hexagonal Laves phase Os$_{2}$Y, -4.5% biaxial strain in the (0001) plane; r2SCAN; out-of-plane strain ε$_{⊥}$ for the (0001) orientation: 4.526 %